r²SCAN molecular dynamics predicts that one impact of a neutral 50 eV Ar atom on Mo(110) + 0.5 ML O (3-fold hollow, 2×1) (normal incidence, aimed 0.1 Å from the highest atom (O), path passing 0.10 Å from O 1.1 Å above the top and 1.65 Å from Mo at the top, slab at 0 K, depth below the host's highest atom (negative above)) (remark: one trajectory, not a mean) has a kinetic energy of the slab (at 633.6 fs) of 10.08 eV.